formula & space group & system & method & remark & ionization potential (IP) [eV] & observed \\
\hline
Ca2HfPbO6 & P21/c & (010) surface, 11.6 Å film & LDA & - & 6.31 & - \\
LiCl & - & (110) surface slab, thickness ≈ 12 Å & N12-SX & - & 6.71 & - \\
MgCd2S3 & - & (10-10) film, about 10 Å thick ({211} on the underlying cubic axes), with Zn for the outermost Cd & LDA & - & 5.94 & - \\
(1 0 0)-oriented KP surface & No. 19 & 6.0 Å thick & HSE06 & - & 2.95 & - \\
Ag2BiSbSe4 & Imma & (110) surface, 11.4 Å film & HSE06 & - & 4.92 & - \\
ZnBi2F8 & C2/m & (010) surface, 11.0 Å film & HISS & - & 9.06 & - \\
PtTiSe$_4$ & - & 2D sheet & vdW-DF3-opt1 & - & 5.54 & - \\
(0 1 0)-oriented CdK$_2$SbH surface & No. 11 & 4.8 Å thick & mBEEF & - & 3.27 & - \\
(10$\bar{1}$1)-oriented Hf$_2$CN$_4$ surface & No. 164 & 11.3 Å thick & rMS-RPBEl & - & 5.40 & - \\
(0 1 0)-oriented SnGeSeTe surface & No. 160 & 4.2 Å thick & PBEsol & - & 4.71 & - \\
(0 0 1)-oriented CuSr$_2$P$_2$O$_8$ surface & No. 12 & 12.6 Å thick & r²SCAN & not the ground state & 5.86 & - \\
BaHfAs2 & P63/mmc & (11-20) surface, 4.0 Å film & PBEsol & - & 3.96 & - \\
TiZrI$_4$ & - & neutral Ti antisite on the Zr site in a sheet, 36-atom simulation cell & r²SCAN & - & 4.32 & - \\
(0 1 0)-oriented β-NaFeO2-type ZnGeN$_2$ surface & - & 9.6 Å thick & LAK & - & 6.24 & - \\
(11$\bar{2}$0)-oriented SrLi$_4$As$_2$ surface & No. 166 & 10.9 Å thick & mBEEF & - & 4.15 & - \\
CoAgCl$_3$ & - & neutral Cl monovacancy (site 1 of 3) in a sheet, 20-atom simulation cell & r²SCAN & not the ground state; doubtful & 6.14 & - \\
(0 1 0)-oriented TaLaN$_2$O surface & No. 11 & 3.9 Å thick & r²SCAN+D3(BJ)-ATM & - & 4.36 & - \\
(0 0 1)-oriented ZnSe surface & No. 136 & 12.0 Å thick & r²SCAN & - & 6.00 & ZnSe (F-43m): ionisation energy = 6.7 eV (approximate) \\
Po3Bi2 & R-3m & sheet, 1 layer & PBEsol+D3 & - & 4.82 & - \\
Pd$_2$Se$_3$ & No. 63 & 2D sheet, 3 ML & LDA & - & 4.88 & - \\
tetragonal YOCl & P4/nmm & (100) surface, 7.7 Å film & LDA & - & 6.93 & - \\
(1 0 0)-oriented GaIn$_2$As$_2$Sb surface & No. 119 & 6.4 Å thick & HSEsol & - & 4.98 & - \\
HgSe & - & 2D sheet & PBEsol & - & 5.07 & - \\
(1 1 0)-oriented Ag$_3$PTe$_4$ surface & No. 31 & 11.3 Å thick & PBEsol & - & 4.87 & - \\